Simulation summary

Crystal  Symmetry  Case  Method  Remark  Magnetization M [μB per atom]  measured
MnCo2Ni9  P4/mmm  at 4 GPa  HSE06  -  1.2  -
FeS  P-6m2  12 GPa  MS1  not the ground state  1.4  -
Mn5FeCo4  P4/mmm  -  rev-vdW-DF2+SOC  -  1.9  -
NpI3  P63/m  -  r²SCAN+SOC  not the ground state  1.0  -
MnNi7  Fm-3m  16 GPa  r2SCAN  -  1.0  -
HfAuMn  I4mm  in the HfPdMn lattice  r2SCAN  -  0.0  -
cubic PbVO3  Pm-3m  in the BaVO3 lattice  r2SCAN  -  0.2  -
Cs4IrS4  C2/m  +1.5% uniaxial strain along [100]  r²SCAN+D3(BJ)  not the ground state  0.3  -
Co3Pt8  C2/m  -  PBEsol  -  0.8  -
Ni9AuSn2  P4/mmm  -  MVS  -  0.2  -
VPt4Se10  C2/m  -  rev-vdW-DF2  -  0.1  -
HgIrF6  R-3  -  r2SCAN  -  0.1  -
C10H2CuF12O4  P-1  4 GPa  DD-r²SCANH  -  0.0  -
Fe2TlTe3  Cmcm  spin spiral, turn angle 90°  HSE06  -  0.0  -
Fe3Ge  Pm-3m  +2% uniaxial strain along [001]  WC  -  1.5  unstrained Fe3Ge (cubic L1_2 (ε1), Pm-3m): saturation moment per atom 1.65 μB (0 K)
Mo3Co4Sn2  P-3m1  shear strain of +2.25% between the [1-100] and [0001] directions  r2SCAN  -  0.8  -
MnTe5  Cmmm  -  rMS-RPBEl  not the ground state  0.7  -
CrSn2  P6222  +1.5% biaxial strain in the (0001) plane  r²SCAN+SOC  -  1.1  -
MnV2S2Se2  C2/m  collinear up-up-down state  LDA  -  0.1  -
CoPtAg2Al4  P4mm  -  PBEsol  -  0.1  -
Ba3FeSn2O9  P-3m1  5 GPa  r2SCAN  -  0.3  -
Mn5Pt3  P4/mmm  -  r2SCAN  -  2.5  -
Zr4CrN5  R-3m  +1.2% uniaxial strain along [0001]  r2SCAN  -  0.2  -
W2Fe3P  P63/mmc  -  r2SCAN  -  1.2  -